r²SCAN+rVV10 predicts that CsLiCeCl6 (space group P-31c) has an energy separation between the two highest valence bands of 0.00 eV.

r²SCAN+rVV10 gives C6H10Ba2O12S2 (space group P21/m) an energy separation between the two highest valence bands of 0.00 eV.

r²SCAN+rVV10 gives Ra2OAtF (space group C2/m) an energy separation between the two highest valence bands of 0.00 eV.

r²SCAN+rVV10 predicts that Rb3KAg2As2 (space group Pm) has an energy separation between the two highest valence bands of 0.19 eV.

r²SCAN+rVV10 predicts that C12H13NO (space group P21) has an energy separation between the two highest valence bands of 0.00 eV.

r²SCAN predicts that Pb(IO3)2 (lead diiodate) (space group P21/c) has an energy separation between the two highest valence bands of 0.00 eV.

r²SCAN predicts that BaZnSiO4 (barium zinc orthosilicate) (space group Cm) has an energy separation between the two highest valence bands of 0.10 eV.

r²SCAN predicts that SrBiO2Br (space group Cmcm) has an energy separation between the two highest valence bands of 0.45 eV.

r²SCAN+rVV10 gives Cs2HgAlBr5 (space group I4mm) an energy separation between the two highest valence bands of 0.21 eV.

r²SCAN+rVV10 gives CuGaI3Br (space group P1) an energy separation between the two highest valence bands of 0.01 eV.

r²SCAN predicts that Fr2Al2Sb2O7 (space group P-3m1) has an energy separation between the two highest valence bands of 0.00 eV.

r²SCAN+rVV10 gives RbKAs3 (space group Fmmm) an energy separation between the two highest valence bands of 0.80 eV.

r²SCAN gives LiBaNpO5 (space group C2/c) an energy separation between the two highest valence bands of 0.23 eV.

r²SCAN predicts that K6AuH2F3 (space group C2/m) has an energy separation between the two highest valence bands of 0.01 eV.

r²SCAN predicts that K2PdO3 (space group P63/mcm) has an energy separation between the two highest valence bands of 0.00 eV.

r²SCAN gives K3ThF7 (space group Cm) an energy separation between the two highest valence bands of 0.00 eV.

r²SCAN gives AgTaMoO6 (space group P-31c) an energy separation between the two highest valence bands of 0.21 eV.

r²SCAN predicts that Tl3TiOF5 (space group P1) has an energy separation between the two highest valence bands of 0.27 eV.

r²SCAN gives Na2HAt (space group P4/nmm) an energy separation between the two highest valence bands of 0.01 eV.

r²SCAN+rVV10 gives RaSr2Se3 (space group P-3m1) an energy separation between the two highest valence bands of 0.00 eV.

r²SCAN predicts that KNbF6 (potassium hexafluoroniobate(V)) (space group P42/mcm) has an energy separation between the two highest valence bands of 0.00 eV.

r²SCAN+rVV10 gives YHBr2 (space group R3m) an energy separation between the two highest valence bands of 0.94 eV.

r²SCAN gives Ce2TaNbN6 (space group P21/c) an energy separation between the two highest valence bands of 0.09 eV.

r²SCAN predicts that RbBe2B2O4(BO3) (space group Pmn21) has an energy separation between the two highest valence bands of 0.00 eV.

r²SCAN predicts that K2MoO4 (potassium molybdate(VI)) (space group C2/m) has an energy separation between the two highest valence bands of 0.10 eV.

r²SCAN gives Li8TaNb7O24 (space group R3) an energy separation between the two highest valence bands of 0.00 eV.

r²SCAN gives Ti2Sn3O10 (space group Cmm2) an energy separation between the two highest valence bands of 0.13 eV.

r²SCAN+rVV10 gives Tl2HfBr2Cl4 (space group C2/m) an energy separation between the two highest valence bands of 0.04 eV.

r²SCAN+rVV10 gives C13H17NOS (space group P-1) an energy separation between the two highest valence bands of 0.06 eV.

r²SCAN+rVV10 predicts that AsS (arsenic(II) sulfide) (space group C2/m) has an energy separation between the two highest valence bands of 1.79 eV.

r²SCAN gives wurtzite-derived Mg2SbN3 (space group Cmc21) an energy separation between the two highest valence bands of 0.15 eV.

r²SCAN+rVV10 predicts that tellurite (tellurium(IV) oxide) has an energy separation between the two highest valence bands of 0.31 eV.